DFT results

[HSE06 on r2SCAN geometries] amorphous Ga-Zn oxide (Ga:Zn = 1:1), Ga atom (bonded to 4 O; 3.41 Å from the defect) at interstitial H (charge -1; as a hydroxyl; nearest metals Zn at 2.5 Å, Zn at 2.6 Å, Zn at 3.0 Å, Ga at 3.0 Å and Zn at 3.2 Å) (remark: such values missed their lab check; a learned potential made the glass; metals trap two of the electrons; the sign means little, as η is near 1): quadrupole interaction constant C_Q of the ⁷¹Ga nucleus = -9.0 MHz
[HSE06 on r2SCAN geometries] amorphous gallium zinc oxide with an atomic Ga:Zn ratio of 2:1, Ga atom (bonded to 4 O at 1.83 to 1.89 Å), defect-free quenched configuration #4 (remark: such values missed their lab check; a learned potential made the glass): quadrupole interaction constant C_Q of the ⁷¹Ga nucleus = 18.9 MHz
[LAK on r2SCAN geometries] amorphous indium gallium oxide with an atomic In:Ga ratio of 1:1, Ga atom (bonded to 5 O; to 4 O without the defect; 2.47 Å from the defect) at interstitial H (charge -1; as a hydroxyl; nearest metals In at 2.4 Å, Ga at 2.4 Å, Ga at 2.5 Å, Ga at 2.8 Å and Ga at 3.1 Å) (remark: such values missed their lab check; a learned potential made the glass; it may ionize in a larger cell; metals trap two of the electrons, and in HSE06 such forms are almost never as stable as charge +1): quadrupole interaction constant C_Q of the ⁷¹Ga nucleus = -13.2 MHz
[r2SCAN] amorphous gallium zinc oxide with an atomic Ga:Zn ratio of 5:1, Ga atom (bonded to 5 O; 3.70 Å from the defect) at interstitial H (charge -1; as H on metal; nearest metals Ga at 1.5 Å, Zn at 2.0 Å, Ga at 3.0 Å, Ga at 3.3 Å and Ga at 3.3 Å) (remark: such values missed their lab check; a learned potential made the glass; usually not the lowest form at this charge; includes a lasting rearrangement of the glass; the sign means little, as η is near 1): quadrupole interaction constant C_Q of the ⁷¹Ga nucleus = 8.6 MHz, η_Q = 0.99
[HSE06 on r2SCAN geometries] amorphous In-Ga-Zn oxide (In:Ga:Zn = 1:3:2), Ga atom (bonded to 4 O; 3.96 Å from the defect) at an O vacancy (charge +2; the missing O was bonded to 1 In and 2 Ga; nearest metals Ga at 2.4 Å, In at 2.5 Å, Ga at 2.5 Å, Zn at 2.9 Å and Zn at 3.3 Å) (remark: such values missed their lab check; a learned potential made the glass; the sign means little, as η is near 1): quadrupole interaction constant C_Q of the ⁷¹Ga nucleus = -20.8 MHz
[LAK on r2SCAN geometries] amorphous InGaZnO4, Ga atom (bonded to 5 O; 3.87 Å from the defect) at an O vacancy holding one H (charge -1; as H on metal; the missing O was bonded to 3 In; nearest metals In at 1.7 Å, In at 1.8 Å, In at 2.2 Å, Zn at 3.1 Å and In at 3.2 Å) (remark: such values missed their lab check; a learned potential made the glass; it may ionize in a larger cell; metals trap two of the electrons, and in HSE06 such forms are almost never as stable as charge +1): quadrupole interaction constant C_Q of the ⁷¹Ga nucleus = -27.7 MHz
[LAK on r2SCAN geometries] amorphous gallium zinc oxide with an atomic Ga:Zn ratio of 1:2, Ga atom (bonded to 4 O; 2.80 Å from the defect) at an O vacancy holding one H (charge -1; as H on metal; the missing O was bonded to 1 Ga and 2 Zn; nearest metals Zn at 1.3 Å, Zn at 2.0 Å, Ga at 2.7 Å, Ga at 3.2 Å and Ga at 3.4 Å) (remark: such values missed their lab check; a learned potential made the glass; metals trap two of the electrons, and in HSE06 such forms are almost never as stable as charge +1): quadrupole interaction constant C_Q of the ⁷¹Ga nucleus = 18.0 MHz
[r2SCAN] amorphous indium gallium oxide with an atomic In:Ga ratio of 2:1, Ga atom (bonded to 5 O at 1.88 to 1.95 Å), defect-free quenched configuration #7 (remark: such values missed their lab check; a learned potential made the glass): quadrupole interaction constant C_Q of the ⁷¹Ga nucleus = 20.5 MHz, η_Q = 0.12